Computed values

formula & space group & case & theory & remark & emission width at 0 K (electron capture at charge +1) [eV] \\
\hline
4H-carborundum & P6$_3$mc & complex formed by a P dopant on a C site and a Sc dopant on a Si site, on the quasi-cubic site of C and the quasi-cubic site of Si, net spin 1 μB at charge +1 and 0 μB at charge 0 & DD-r2SCAN & such values missed their lab check & 0.42 \\